DFT results

B1WC gives Pb8Te7Se (space group Fmm2) (remark: doubtful: it includes the strain energy of another functional's geometry) an energy of mixing ΔE_mix (reference states: PbTe and PbSe, both in space group Cmcm) of 7.687 meV/atom.
WC predicts that ordered PbTe0.5Se0.5 (space group Pmma, No. 51) (remark: doubtful: it includes the strain energy of another functional's geometry) has an energy of mixing ΔE_mix (reference states: PbTe and PbSe, both in space group Cmcm) of 35.03 meV/atom.